With DFT-PBE, we obtain for orthorhombic VTiGe<sub>2</sub> (space group Pmm2) a density of electronic states g(E) within roughly 0.2 eV on either side of the Fermi level of 0.670 states/eV per atom, a mean Fermi speed of 3.906 10⁵ m/s, a Voigt–Reuss–Hill shear modulus of 59.40 GPa, an E<sub>Hill</sub> of 155.4 GPa, a Poisson's ratio (Hill) of 0.308 and a speed of sound (longitudinal, polycrystalline) of 5.704 km s⁻¹. Calculations on Co4InTl (space group P-6m2) with PET-OMat-S (machine-learned potential) yield a min. optical phonon freq. at Γ (imag. as negative) of -75.50 cm-1.